When C13H12ClN3O4 (C2/c) is calculated with r²SCAN+rVV10, the energy above the hull (EAH) is 426 meV atom⁻¹, the crystal binding energy relative to isolated atoms is 4.82 eV per atom and the theoretical density is 1.64 g/cm³.